When SiHI₂ on Si-terminated tetragonal MoSi₂(112) with 1.8 C₆H₆ nm⁻² preadsorbed (supercell area of 1.65 nm²) is calculated with r²SCAN+rVV10//rev-vdW-DF2 (remark: the same calculation in rev-vdW-DF2 missed its lab check on clean surfaces), the formation energy (gas-phase references: HI, SiH₄, H₂) is -2.63 eV. When CH2OH adsorbed on Ru(0001) precovered with 2.0 CH2CHCHCH2 per nm² (1.02 nm² cell) is calculated with RPBE//rev-vdW-DF2 (remark: the same calculation in rev-vdW-DF2 missed its lab check on clean surfaces), the formation energy (gas-phase references: CH₄, H₂O, H₂) is 1.93 eV and the shift in adsorption energy vs. the clean surface (positive if weaker) is 0.22 eV.